{"formula": "GaAl3N4", "sg": "P-43m, no. 215", "xc": "PBEsol+D3(BJ)", "remark": "doubtful: it includes the strain energy of another functional's geometry", "mixing enthalpy with respect to F-43m AlN and F-43m GaN [meV/atom]": 1.101}
{"formula": "CuAu-ordered GaAlN2", "xc": "WC", "remark": "doubtful: it includes the strain energy of another functional's geometry", "mixing enthalpy with respect to F-43m AlN and F-43m GaN [meV/atom]": 0.679}